{"formula": "2H-AlN", "case": "point defect P_N, charge state +1, 1 unpaired electron", "xc": "DFT-PBEsol", "dNN(P–Al) [angstrom]": 2.22, "separation of phosphorus from its 2nd nearest neighbouring aluminum atom [angstrom]": 2.23, "interatomic distance r(P–Al) to the 3rd closest Al atom [angstrom]": 2.25, "interatomic distance r(P–Al) to the 4th closest Al atom [angstrom]": 2.25}